[r2SCAN] TlF in Pmmn, (010) surface, 13.3 Å film: calculated Eg = 3.0 eV